gas-phase ligand-exchange intermediate (reactants TaI5 + AlH3, products TaHI4 + AlH2I), S = 0, new bonds formed and old bonds not yet broken; ωB97X-D3(BJ); Ta-I distance (bond that the reaction breaks): 2.87 Å; Ta-I Mayer bond order (bond that the reaction breaks): 0.67; Al-H distance (bond that the reaction breaks): 1.70 Å; Al-H Mayer bond order (bond that the reaction breaks): 0.38; Ta-H distance (bond that the reaction forms): 1.88 Å; Ta-H Mayer bond order (bond that the reaction forms): 0.49
the gas-phase silylation TaI5 + Si2H6 → Ta(SiH3)I4 + SiH3I; ωB97X-D3(BJ); Ta-I distance (reacting bond in the first reactant): 2.61 Å; Ta-I Mayer bond order (reacting bond in the first reactant): 1.26; Hirshfeld charge on the Ta in the first reactant: 0.34 e; Si-Si distance (reacting bond in the second reactant): 2.33 Å; Si-Si Mayer bond order (reacting bond in the second reactant): 0.95; Hirshfeld charge on the Si at the reaction site in the second reactant: 0.2 e
saddle point for the gas-phase TaI5 + HCl → TaClI4 + HI protonolysis reaction, on the singlet potential energy surface; ωB97X-D3(BJ); Ta-I distance (breaking bond): 2.93 Å; Ta-I Mayer bond order (breaking bond): 0.63; H-Cl distance (breaking bond): 1.63 Å; H-Cl Mayer bond order (breaking bond): 0.35; Ta-Cl distance (forming bond): 2.54 Å; Ta-Cl Mayer bond order (forming bond): 0.68
gaseous TaI4⁺, singlet, cation of: tantalum tetraiodide; ωB97X-D3(BJ); Ta-I distance (center to ligand): 2.528 Å; smallest I-Ta-I angle: 109 degrees; largest I-Ta-I angle: 110 degrees
gas-phase ligand-exchange intermediate (reactants TaI5 + BH3, products TaHI4 + BH2I), S = 0, new bonds formed and old bonds not yet broken; ωB97X-D3(BJ); Ta-I distance (bond that the reaction breaks): 2.77 Å; Ta-I Mayer bond order (bond that the reaction breaks): 0.73; B-H distance (bond that the reaction breaks): 1.27 Å; B-H Mayer bond order (bond that the reaction breaks): 0.54; Ta-H distance (bond that the reaction forms): 1.96 Å; Ta-H Mayer bond order (bond that the reaction forms): 0.35
the gas-phase protolysis TaI5 + CH3OH → Ta(CH3O)I4 + HI; ωB97X-D3(BJ); Ta-I distance (reacting bond in the first reactant): 2.61 Å; Ta-I Mayer bond order (reacting bond in the first reactant): 1.26; Hirshfeld charge on the Ta in the first reactant: 0.34 e; H-O distance (reacting bond in the second reactant): 0.96 Å; H-O Mayer bond order (reacting bond in the second reactant): 0.98
the gas-phase abstraction TaI5 + H → TaI4 + HI; ωB97X-D3(BJ); Ta-I distance (reacting bond in the first reactant): 2.61 Å; Ta-I Mayer bond order (reacting bond in the first reactant): 1.26; Hirshfeld charge on the Ta in the first reactant: 0.34 e